amorphous In-Ga-Zn-O (In:Ga:Zn = 1:1:4), Zn atom (neighbours O at 1.89, 1.95 and 1.99 Å; nearest metal Zn at 2.89 Å; 1.95 Å from the defect) at an O vacancy (charge +1; the missing O was bonded to 1 In and 3 Zn; nearest metals Zn at 1.7 Å, Zn at 1.9 Å, In at 2.1 Å, Zn at 2.5 Å and Ga at 3.6 Å) by HSE06 on r²SCAN geometries (remark: a learned potential made the glass; it may ionize in a larger cell; this form is never the stable one in HSE06) => net s spin on the atom (in its PAW sphere) 0.021 electrons, net p spin on the atom (in its PAW sphere) 0.026 electrons, net d spin on the atom (in its PAW sphere) 0.009 electrons